When the H3O⁺-promoted hydrolysis of the Si–N bond of the Si3N4 model cluster Si(OH)3-NHSiH3 in water (plus 3 explicit H2O, etchant conc. 1 M, proceeding associatively) is calculated with r²SCAN-D4/SMD//B3LYP-D4 (remark: this method missed its lab check; ωB97M-V's Si-N barriers are far below those from measured etch rates), the Gibbs free energy barrier at 25 °C (largest rise from the reactants or any preceding minimum) is 37.5 kJ mol⁻¹ and the log10 of the Eyring rate constant per bond (s⁻¹) at 25 °C and 1 M etchant is 6.2. We ran ωB97M-V/C-PCM//B3LYP-D4 on the aqueous cleavage of the Ti-N bond of Ti(NH2)3-NHTi(NH2)3 (a cluster model of a nitrogen-rich nitride of Ti) by OH⁻ (hydrolysis reaction, 3 additional explicit waters, etchant concentration 1 mol/L) (remark: this method missed its lab check; the metal has fewer neighbors than in many solids, so may react far more easily than its film; the metal may hold too few waters; ωB97M-V's barriers on metals are below measured ones; forms with a further bridge, which can be much lower, were left out) and found that its Gibbs free energy barrier at 25 °C (largest rise from the reactants or any preceding minimum) is 33.1 kJ mol⁻¹ and its log10 of the Eyring rate constant per bond (s⁻¹) at 25 °C and 1 M etchant is 7.0. When the wet-etch reaction in which aqueous OH⁻ breaks the Si-Si bond of silicon modeled as a Si(OH)F2-SiH3 cluster (plus 3 explicit H2O, etchant conc. 1 M, proceeding associatively) is calculated with LC-ωPBE-D3(BJ)/SMD//B3LYP-D4 (remark: this method missed its lab check), the Gibbs free energy barrier at 25 °C (largest rise from the reactants or any preceding minimum) is 65.4 kJ mol⁻¹ and the log10 of the Eyring rate constant per bond (s⁻¹) at 25 °C and 1 M etchant is 1.3. When the aqueous cleavage of the Si-Si bond of Si(SiH3)(CH3)(OH)-SiH3 (a cluster model of silicon with carbon) by HF (microsolvated by 3 extra waters, 1 mol/L etchant, direct reaction without forming an adduct, not the most favorable path found) is calculated with ωB97M-V/SMD//B3LYP-D4 (remark: this method missed its lab check), the Gibbs free energy barrier at 25 °C (largest rise from the reactants or any preceding minimum) is 89.2 kJ mol⁻¹. When the aqueous cleavage of the Si-O bond of Si(OH)3-OPO(OH)2 (a cluster model of phosphosilicate glass) by water (helped by H3PO4) (3 further explicit waters, etchant at 1 mol/L, an alternative to the lowest path found, associative path) is calculated with ωB97M-V/C-PCM//B3LYP-D4 (remark: this method missed its lab check), the Gibbs free energy barrier at 25 °C (largest rise from the reactants or any preceding minimum) is 69.3 kJ mol⁻¹. When the aqueous cleavage of the Si-O bond of Si(CH3)2(OSi(CH3)3)-OSi(CH3)3 by acid hydrolysis with H3O⁺ (reactants plus 3 explicit H2O, etchant conc. 1 M, direct non-adduct route) is calculated with r²SCAN-D4/SMD//B3LYP-D4 (remark: this method missed its lab check; the vibrations don't confirm a saddle; probably too high, as the hydronium must stay beside the bond), the Gibbs free energy barrier at 25 °C (largest rise from the reactants or any preceding minimum) is 91.6 kJ mol⁻¹ and the log10 of the Eyring rate constant per bond (s⁻¹) at 25 °C and 1 M etchant is -3.3. We ran ωB97M-V/C-PCM//B3LYP-D4 on the aqueous cleavage of the Ga-O bond of Ga(OH)2(H2O)-OSn(OH)3 (a cluster model of an oxide of In, Ga, Zn or Sn, such as IGZO or ITO) by F⁻ (1 M etchant, 3 more waters treated explicitly, bond from the metal to the incoming group forms first) (remark: this method missed its lab check; the metal has fewer neighbors than in many solids, so may react far more easily than its film; the metal may hold too few waters; ωB97M-V's barriers on metals are below measured ones; forms with a further bridge, which can be much lower, were left out) and found that its Gibbs free energy barrier at 25 °C (largest rise from the reactants or any preceding minimum) is 24.4 kJ mol⁻¹ and its log10 of the Eyring rate constant per bond (s⁻¹) at 25 °C and 1 M etchant is 8.5. When the aqueous oxidation of the Ge-Si bond of GeH(GeH3)2-SiH3 (a cluster model of SiGe) by H2O2 (3 further explicit waters, etchant at 1 mol/L, multistep oxidation) is calculated with ωB97M-V/C-PCM//B3LYP-D4 (remark: this method missed its lab check; ωB97M-V's barriers for Ge and SiGe are far above those from measured etch rates), the Gibbs free energy barrier at 25 °C (largest rise from the reactants or any preceding minimum) is 141.4 kJ mol⁻¹ and the log10 of the Eyring rate constant per bond (s⁻¹) at 25 °C and 1 M etchant is -12.0. When the aqueous cleavage of the Si-O bond of Si(OSiH3)(OH)2-OH (a cluster model of SiO2) by HF with H3O⁺ (3 further explicit waters, etchant at 1 mol/L, its parts already together, an alternative to the lowest path found, associative path) is calculated with PBE0-D3(BJ)/SMD//B3LYP-D4 (remark: this method missed its lab check), the Gibbs free energy barrier at 25 °C (largest rise from the reactants or any preceding minimum) is 70.6 kJ mol⁻¹. We ran PBE0-D3(BJ)/SMD//B3LYP-D4 on aqueous-phase Si–H hydrolysis by H2O in the SiH(SiH3)2-H cluster model of Si (no further explicit waters, etchant at 1 mol/L, direct path with no adduct) (remark: this method missed its lab check) and found that its Gibbs free energy barrier at 25 °C (largest rise from the reactants or any preceding minimum) is 172.9 kJ mol⁻¹ and its log10 of the Eyring rate constant per bond (s⁻¹) in pure water at 25 °C is -17.5. We ran ωB97M-V/SMD//B3LYP-D4 on the aqueous cleavage of the Si-Si bond of SiH(OH)-Si on an edge of a ten-atom cage cut from silicon and capped with H, as on a (100) face (a cluster model of silicon) by F⁻ (3 further explicit waters, etchant at 1 mol/L, associative path) (remark: this method missed its lab check) and found that its Gibbs free energy barrier at 25 °C (largest rise from the reactants or any preceding minimum) is 44.6 kJ mol⁻¹, its log10 of the Eyring rate constant per bond (s⁻¹) at 25 °C and 1 M etchant is 5.0 and its log k2 (Eyring, per bond, k2 in M⁻¹ s⁻¹, 25 °C, infinite dilution) is 5.0. When the aqueous oxidation of the Ge-Si bond of GeH-Si at a corner of a ten-atom cage cut from silicon and capped with H, as on a (111) face, with Si elsewhere (a cluster model of SiGe) by peracetic acid (3 additional explicit water molecules, 1 M etchant, stepwise oxidation) is calculated with r²SCAN-D4/SMD//B3LYP-D4 (remark: this method missed its lab check; ωB97M-V's barriers for Ge and SiGe are far above those from measured etch rates), the Gibbs free energy barrier at 25 °C (largest rise from the reactants or any preceding minimum) is 83.1 kJ mol⁻¹ and the log10 of the Eyring rate constant per bond (s⁻¹) at 25 °C and 1 M etchant is -1.8. When the aqueous cleavage of the Si-N bond of SiH(OH)2-NHSiH3 (a cluster model of silicon nitride) by H3PO4 (3 further explicit waters, etchant at 1 mol/L, an alternative to the lowest path found, associative path) is calculated with ωB97M-V/SMD//B3LYP-D4 (remark: this method missed its lab check; ωB97M-V's Si-N barriers are far below those from measured etch rates), the Gibbs free energy barrier at 25 °C (largest rise from the reactants or any preceding minimum) is 47.8 kJ mol⁻¹. We ran ωB97M-V/C-PCM//B3LYP-D4 on the aqueous cleavage of the Si-O bond of Si(CH3)2-O in the ring Si(CH3)2O(SiH2O)2 (a cluster model of a low-k organosilicate) by water (alternative associative route rather than the lowest found, in neat water with 3 additional explicit waters) (remark: this method missed its lab check) and found that its Gibbs free energy barrier at 25 °C (largest rise from the reactants or any preceding minimum) is 143.7 kJ mol⁻¹. When the reaction in which H2O2 in water oxidizes the indium–antimony bond of the InSb model cluster In(OH)2(H2O)-SbH2 (3 additional explicit water molecules, 1 M etchant, stepwise oxidation) is calculated with ωB97M-V/SMD//B3LYP-D4 (remark: this method missed its lab check; probably too high, as this functional overestimates saddles with a long O-O bond; the metal has fewer neighbors than in many solids, so may react far more easily than its film; the metal may hold too few waters; ωB97M-V's barriers on metals are below measured ones), the Gibbs free energy barrier at 25 °C (largest rise from the reactants or any preceding minimum) is 117.8 kJ mol⁻¹ and the log10 of the Eyring rate constant per bond (s⁻¹) at 25 °C and 1 M etchant is -7.8. We ran PBE0-D3(BJ)/SMD//B3LYP-D4 on the aqueous-phase peroxyacetic acid oxidation of the Si-H bond in a Si(GeH3)2(OH)-H cluster representing SiGe (1 M etchant plus 3 more explicit water molecules, one-step oxidation channel, not the lowest channel identified) (remark: this method missed its lab check) and found that its Gibbs free energy barrier at 25 °C (largest rise from the reactants or any preceding minimum) is 96.5 kJ mol⁻¹. When the aqueous cleavage of the Si-O bond of Si(CH(CH3)2)(OH)2-OSiH3 (a cluster model of a low-k film or a silane's monolayer) by HF with H3O⁺ (microsolvated by 3 additional H2O, c(preassociated etchant) = 1 mol/L, associative path) is calculated with LC-ωPBE-D3(BJ)/SMD//B3LYP-D4 (remark: this method missed its lab check), the Gibbs free energy barrier at 25 °C (largest rise from the reactants or any preceding minimum) is 72.4 kJ mol⁻¹ and the log₁₀(k_TST/s⁻¹) per bond (25 °C, [preassociated etchant] = 1 M) is 0.1. When Ge-Ge scission by HF2⁻(aq) (Ge model cluster: GeH2(OH)-GeH3) (reactants plus 3 explicit H2O, etchant conc. 1 M, direct non-adduct route) is calculated with ωB97M-V/SMD//B3LYP-D4 (remark: this method missed its lab check; the vibrations don't confirm a saddle; ωB97M-V's barriers for Ge and SiGe are far above those from measured etch rates), the Gibbs free energy barrier at 25 °C (largest rise from the reactants or any preceding minimum) is 122.4 kJ mol⁻¹, the log10 of the Eyring rate constant per bond (s⁻¹) at 25 °C and 1 M etchant is -8.6 and the log k2 (Eyring, per bond, k2 in M⁻¹ s⁻¹, 25 °C, infinite dilution) is -8.6. We ran PBE0-D3(BJ)/SMD//B3LYP-D4 on the aqueous cleavage of the In-O bond of In(OH)2(H2O)-OGa(OH)2(H2O) (a cluster model of an oxide of In, Ga, Zn or Sn, such as IGZO or ITO) by F⁻ (1 M etchant, 3 more waters treated explicitly, bond from the metal to the incoming group forms first) (remark: this method missed its lab check; the metal has fewer neighbors than in many solids, so may react far more easily than its film; the metal may hold too few waters; ωB97M-V's barriers on metals are below measured ones; forms with a further bridge, which can be much lower, were left out) and found that its Gibbs free energy barrier at 25 °C (largest rise from the reactants or any preceding minimum) is 29.0 kJ mol⁻¹ and its log10 of the Eyring rate constant per bond (s⁻¹) at 25 °C and 1 M etchant is 7.7. When the cleavage of the Ti–O bond by aqueous F⁻ in the TiF3-OTi(OH)3 cluster model of TiO2 (1 M etchant, 3 more waters treated explicitly, bond from the metal to the incoming group forms first) is calculated with PBE0-D3(BJ)/SMD//B3LYP-D4 (remark: this method missed its lab check; the metal has fewer neighbors than in many solids, so may react far more easily than its film; the metal may hold too few waters; ωB97M-V's barriers on metals are below measured ones; forms with a further bridge, which can be much lower, were left out), the Gibbs free energy barrier at 25 °C (largest rise from the reactants or any preceding minimum) is 44.4 kJ mol⁻¹ and the log10 of the Eyring rate constant per bond (s⁻¹) at 25 °C and 1 M etchant is 5.0. We ran r²SCAN-D4/SMD//B3LYP-D4 on the aqueous oxidation of the Si-Ge bond of Si(OSiH3)(GeH3)2-GeH3 (a cluster model of SiGe under its native oxide) by peracetic acid (3 further explicit waters, etchant at 1 mol/L, one-step oxidation) (remark: this method missed its lab check; ωB97M-V's barriers for Ge and SiGe are far above those from measured etch rates) and found that its Gibbs free energy barrier at 25 °C (largest rise from the reactants or any preceding minimum) is 59.5 kJ mol⁻¹ and its log10 of the Eyring rate constant per bond (s⁻¹) at 25 °C and 1 M etchant is 2.4. We ran LC-ωPBE-D3(BJ)/SMD//B3LYP-D4 on the aqueous cleavage of the Si-O bond of SiF-O at a corner of the cage Si4O6, whose other corners bear H (a cluster model of SiO2) by H3PO4 (extra explicit waters: 3, etchant: 1 M, mechanism: associative, path: alternative to the lowest found) (remark: this method missed its lab check) and found that its Gibbs free energy barrier at 25 °C (largest rise from the reactants or any preceding minimum) is 36.7 kJ mol⁻¹. When H3O⁺-mediated Si–O bond hydrolysis in Si(OH)3–OSiH3 (SiO2 cluster model) in aqueous solution (plus 2 explicit H2O, etchant conc. 1 M, proceeding associatively) is calculated with r²SCAN-D4/SMD//B3LYP-D4 (remark: this method missed its lab check; probably too high, as the hydronium must stay beside the bond), the Gibbs free energy barrier at 25 °C (largest rise from the reactants or any preceding minimum) is 79.3 kJ mol⁻¹ and the log10 of the Eyring rate constant per bond (s⁻¹) at 25 °C and 1 M etchant is -1.1. We ran DLPNO-CCSD(T)/CBS//B3LYP-D4 plus ωB97M-V/SMD solvation on the aqueous cleavage of the Si-Si bond of SiH3-SiH3 (a cluster model of silicon) by F⁻ (plus 3 explicit H2O, etchant conc. 1 M, proceeding associatively) (remark: this method missed its lab check) and found that its Gibbs free energy barrier at 25 °C (largest rise from the reactants or any preceding minimum) is 98.0 kJ mol⁻¹ and its log10 of the Eyring rate constant per bond (s⁻¹) at 25 °C and 1 M etchant is -4.4. When HF2⁻ attack on cluster-modeled low-k organosilicate (Si(CH3)2(OH)-OSiH3) in water with Si-O bond rupture (plus 3 explicit H2O, etchant conc. 1 M, proceeding associatively) is calculated with r²SCAN-D4/SMD//B3LYP-D4 (remark: this method missed its lab check), the Gibbs free energy barrier at 25 °C (largest rise from the reactants or any preceding minimum) is 67.4 kJ mol⁻¹ and the log10 of the Eyring rate constant per bond (s⁻¹) at 25 °C and 1 M etchant is 1.0. We ran r²SCAN-D4/SMD//B3LYP-D4 on the GeH2(GeH3)-GeH3 + Cl2 reaction in water (Ge–Ge bond oxidation, Ge cluster model) (+3 explicit H2O, 1 M etchant, 1-step oxidation) (remark: this method missed its lab check; ωB97M-V's barriers for Ge and SiGe are far above those from measured etch rates) and found that its Gibbs free energy barrier at 25 °C (largest rise from the reactants or any preceding minimum) is 61.8 kJ mol⁻¹ and its log10 of the Eyring rate constant per bond (s⁻¹) at 25 °C and 1 M etchant is 2.0. We ran PBE0-D3(BJ)/SMD//B3LYP-D4 on OH⁻ attack in aqueous solution that breaks the Si–Si bond of SiF-Si at a (111)-type corner of a ten-atom silicon cage passivated with hydrogen (plus 3 explicit H2O, etchant conc. 1 M, proceeding associatively) (remark: this method missed its lab check) and found that its Gibbs free energy barrier at 25 °C (largest rise from the reactants or any preceding minimum) is 51.9 kJ mol⁻¹ and its log10 of the Eyring rate constant per bond (s⁻¹) at 25 °C and 1 M etchant is 3.7. We ran r²SCAN-D4/SMD//B3LYP-D4 on Si–Cl cleavage of Si(OH)3-Cl by F⁻ (in water) (microsolvated by 3 extra waters, 1 mol/L etchant, direct reaction without forming an adduct, not the most favorable path found) (remark: this method missed its lab check) and found that its Gibbs free energy barrier at 25 °C (largest rise from the reactants or any preceding minimum) is 29.9 kJ mol⁻¹. We ran r²SCAN-D4/SMD//B3LYP-D4 on Si–H bond cleavage in the silicon cluster model SiH2(SiH3)-H by OH⁻ in aqueous solution (extra explicit waters: 3, etchant: 1 M, mechanism: associative, path: alternative to the lowest found) (remark: this method missed its lab check) and found that its Gibbs free energy barrier at 25 °C (largest rise from the reactants or any preceding minimum) is 66.7 kJ mol⁻¹. We ran r²SCAN-D4/SMD//B3LYP-D4 on the aqueous cleavage of the Si-O bond of Si(CH3)3-OSi(OH)3 (a cluster model of a silylated oxide or low-k film) by water (helped by ethylenediamine) (3 further explicit waters, etchant at 1 mol/L, associative path) (remark: this method missed its lab check) and found that its Gibbs free energy barrier at 25 °C (largest rise from the reactants or any preceding minimum) is 91.4 kJ mol⁻¹ and its log10 of the Eyring rate constant per bond (s⁻¹) at 25 °C and 1 M etchant is -3.2. When the aqueous cleavage of the Si-Si bond of SiH-Si under the dimer of a nine-atom cage cut from Si(100) and capped with H (a cluster model of silicon) by water (direct pathway with no adduct intermediate, in pure water, 3 extra water molecules treated explicitly) is calculated with ωB97M-V/C-PCM//B3LYP-D4 (remark: this method missed its lab check), the Gibbs free energy barrier at 25 °C (largest rise from the reactants or any preceding minimum) is 142.0 kJ mol⁻¹ and the log10 of the Eyring rate constant per bond (s⁻¹) in pure water at 25 °C is -12.1. We ran LC-ωPBE-D3(BJ)/SMD//B3LYP-D4 on the Si-N cleavage reaction in silicon nitride wet etching by aqueous HF2⁻ (model cluster Si(NHSiH3)F2-NHSiH3) (plus 3 explicit H2O, etchant conc. 1 M, proceeding associatively) (remark: this method missed its lab check; ωB97M-V's Si-N barriers are far below those from measured etch rates) and found that its Gibbs free energy barrier at 25 °C (largest rise from the reactants or any preceding minimum) is 35.4 kJ mol⁻¹ and its log10 of the Eyring rate constant per bond (s⁻¹) at 25 °C and 1 M etchant is 6.6.